Calculated properties

Formula  Space group  Case  Functional  Remark  Result
AlMgY  P63/mmc  -  GGA-PBEsol  -  magnetic moment per atom 0.00 μB/atom
GaCoTe3  P-3m1  -  r2SCAN+rVV10  -  mean atomic volume 25.1 Å3/atom
SnAlAuTe4  Imma  -  r2SCAN+rVV10  without scattering by electrons; metallic, and in good metals electrons carry most of the heat; the lattice part leaves out scattering by electrons, so may be too high  aa component of the lattice thermal conductivity tensor at 300 K (BTE with r2SCAN force constants) 0.69 W/mK; phonon thermal conductivity along b at 300 K from r²SCAN Boltzmann transport calculations 0.88 W/mK; lattice thermal conductivity along the c axis at 300 K (BTE, r2SCAN) 0.39 W/mK; average lattice thermal conductivity κ_L at 300 K without isotope scattering (Boltzmann transport equation, r2SCAN) 0.65 W/mK; r2SCAN Boltzmann-transport lattice thermal conductivity κ_l along the best-conducting direction at 300 K 0.88 W/mK
Mo3Ni2Cs2O12  P213  temperature: 300  Boltzmann equation in r2SCAN+U  -  mean phonon Γ/ω (r2SCAN+U, 300 K) 5.3 %; r2SCAN+U coherence fraction κ_C/(κ_P + κ_C) at 300 K 61 %
NiRaO3  P63/mmc  -  r2SCAN, from the elastic constants  -  v_L (polycrystal) 4.21 km s⁻¹; shear-wave speed in the polycrystal 2.06 km s⁻¹; Θ_D (elastic) 268 K
ScCuBe4  Cmmm  (110) surface  GGA-PBEsol  -  surface energy γ 2.19 J m⁻²
LiNbO2  P63/mmc  -  r2SCAN, of the electrons alone, at long wavelengths  -  linear birefringence 1.344; index of refraction 2.874
NbTe2  P63/mmc  -  r2SCAN+D4  -  bulk modulus B_0 27 GPa
LiSi3B6  Cmce  -  r2SCAN meta-GGA  -  magnetic moment per atom 0.00 μB/atom
LaTlS2  R-3m  carriers: holes  PBEsol, with HSE06's band energies  -  ρ_acoustic/ρ_total for holes, to the nearest 5% 0.00 %; density of states effective mass m*_d of holes from HSE06 bands 0.40 m₀
HfAs2O7  P63/m  -  HSE06 hybrid DFT  -  mean atomic volume 17.4 Å3/atom
GaLiP2S6  R3  -  DD-r2SCANH with spin-orbit coupling  -  calculated electronic band gap 3.37 eV
orthorhombic HfPbO3(001)  Pbam  -  r2SCAN meta-GGA  -  valence band maximum below the vacuum level 4.97 eV
Nb3ScO6  P6322  gap: own, wavelength: 1550, thickness: 500  r2SCAN with independent particles and r2SCANh's gap, at 1550 nm  -  refractive index at 1550 nm (for photon energies below the direct gap) 2.97; Δn at 1550 nm (for hν < direct E_g) 0.899
V2GaKO7  P21/c  -  r2SCAN+U  -  four-phonon contribution to the total scattering rate of heat-carrying phonons at 300 K (BTE, r2SCAN+U) 10.3 %
Sr4Ca2V5MoO18  P4/mmm  -  r2SCAN meta-GGA  -  minimum plasma energy over polarizations 0.31 eV; intermediate-to-maximum principal plasma frequency ratio 1; solar absorptance α_s (flat surface) 62 %; light transmittance τ_v of a layer of thickness 10 nm under daylight illumination 92 %; −Re(ε)/Im(ε) at a wavelength of 633 nm 0.00; reflectance at 633 nm 15 %